| formula | space group | method | remark | result |
|---|---|---|---|---|
| Al5Bi2AsSb2 | R3m | r²SCAN | - | hole mass (harmonic mean over directions) 0.126 m_e |
| CsRbS2 | Imm2 | GAM | doubtful | hole mass (harmonic mean over directions) 2.438 m_e |
| HfZrTiS6 | Cm | r2SCAN+D3(BJ) | - | hole mass (harmonic mean over directions) 0.714 m_e |
| Cs3AuI2 | I4/mmm | r²SCAN | - | hole mass (harmonic mean over directions) 1.392 m_e |
| AgTlTe | Cmcm | r²SCAN | - | hole mass (harmonic mean over directions) 0.396 m_e; energy relative to the Pnma structure 11.64 meV/atom |
| GeSn2S5Se | P3m1 | rVV10 | doubtful: two programs disagree under rVV10 | hole mass (harmonic mean over directions) 0.868 m_e |
| TiAuAl | F-43m | LAK | - | hole mass (harmonic mean over directions) 1.494 m_e |
| MgAl2GeN4 | I-42m | TASK | doubtful | hole mass (harmonic mean over directions) 0.774 m_e |
| Ba4CaO5 | I4/m | HSE06 | - | hole mass (harmonic mean over directions) 0.916 m_e; shear modulus (Hill average) 40.03 GPa; Young's modulus (Hill average) 102.3 GPa; elastic constant C11 131.4 GPa; elastic constant C12 51.91 GPa; elastic constant C13 49.60 GPa |
| YAgSe2 | C2/m | WC | - | hole mass (harmonic mean over directions) 0.337 m_e |
| Mg2In2S3Te2 | P-3m1 | HLE17 | - | hole mass (harmonic mean over directions) 0.355 m_e |
| Cd2SnGeN4 | I-4 | LDA | doubtful | hole mass (harmonic mean over directions) 0.224 m_e |
| In2GaSbAs2 | I-4m2 | TASK | - | hole mass (harmonic mean over directions) 0.061 m_e |
| PbSb2O6 | C2/m | LDA+U | - | hole mass (harmonic mean over directions) 0.995 m_e |
| InGeO3 | P-31m | mTASK | - | hole mass (harmonic mean over directions) 0.815 m_e |
| Cd2SnSiAs4 | I-4 | r²SCAN | - | hole mass (harmonic mean over directions) 0.117 m_e |
| BeZn4Se4Te | Imm2 | PBEsol | doubtful | hole mass (harmonic mean over directions) 0.274 m_e |
| InB4N5 | I-4m2 | PBEsol | doubtful | hole mass (harmonic mean over directions) 0.911 m_e |
| In2Sb2TeSe5 | Pm | BEEF-vdW | doubtful | hole mass (harmonic mean over directions) 0.500 m_e |
| MgZnSiO4 | Cmc21 | r2SCAN+D4 | - | hole mass (harmonic mean over directions) 1.419 m_e |
| ZnGa2SnN4 | Pmm2 | r²SCAN | doubtful: the gap is so narrow that the bands may be inverted | hole mass (harmonic mean over directions) 0.821 m_e |
| InGaSe3 | P21/m | LDA | - | hole mass (harmonic mean over directions) 0.486 m_e |
| Ca3BBiO3 | P63/mmc | AM05 | - | hole mass (harmonic mean over directions) 0.464 m_e |
| BaSrW2O8 | I-4 | r²SCAN | - | hole mass (harmonic mean over directions) 2.742 m_e; highest zone-centre vibration of the computed cell 938.6 cm⁻¹; energy of mixing from BaWO4 and SrWO4 in the I41/a structure 10.12 meV/atom |
| Li12BiSb3 | Pm-3m | TASK | - | hole mass (harmonic mean over directions) 0.315 m_e |
| MgZn4Te3Se2 | P1 | LDA | - | hole mass (harmonic mean over directions) 0.233 m_e |
| SrMgO4 | C2 | MVS | - | hole mass (harmonic mean over directions) 1.809 m_e |
| CsAcOSe | R3m | AM05 | - | hole mass (harmonic mean over directions) 0.999 m_e |
| CaHOAt | C2/m | r²SCAN | - | hole mass (harmonic mean over directions) 0.727 m_e |
| TiMn2O6 | P-31m | HSE06 | not the ground state; doubtful | hole mass (harmonic mean over directions) 0.751 m_e |
| Y3AgO6 | P2/m | PBEsol | doubtful | hole mass (harmonic mean over directions) 1.851 m_e |
| MgHgSi2Sb4 | I-4 | LDA | - | hole mass (harmonic mean over directions) 0.089 m_e |